Calculated properties

Within RPBE ΔSCF on r²SCAN+rVV10 geometries, a surface Co atom (bonded to 12 Co; 1.9 Å below the surface's top heavy atom; one of 16 alike) of clean (0001) surface of cobalt (remark: about the mean of a spin-split line) is found to have a core-level Co 2p3/2 binding-energy shift (relative to the substrate's own line) of 0.09 eV.
Within r²SCAN ΔSCF on r²SCAN+rVV10 geometries, a surface Co atom (bonded to 7 Si, and to S of the adsorbate; 0.7 Å below the adsorbate-free surface's top heavy atom) beside reacted COS (split into CO (on Co) and S (on Co and Si)) on clean CoSi$_2$(111) surface with Si–Co–Si trilayer termination (coverage = 0.91/nm2) (remark: its lab check passed, but had no case like this; other products may be lower) is found to have a core-level Co 2p3/2 binding-energy shift (relative to the substrate's own line) of -0.24 eV, an initial-state part of the Co 2p3/2 shift (relative to the substrate's own line) of -0.15 eV and a final-state (screening) part of the Co 2p3/2 shift (relative to the substrate's own line) of -0.09 eV.